orthorhombic CoNi (Pmma, #51) by r²SCAN -> electrons per atom (filled shells, Co 3d) 7.7, band centre from the Fermi level (filled shells, Co 3d) -3.15 eV, electrons per atom (filled shells, Ni 3d) 8.8, band centre from the Fermi level (filled shells, Ni 3d) -2.54 eV
orthorhombic LaYNiCu (Amm2, #38) by r²SCAN -> absorption of a small sphere in water (400 to 700 nm) 20 μm²/μm³, absorption of a small sphere in water (700 to 1350 nm) 6.2 μm²/μm³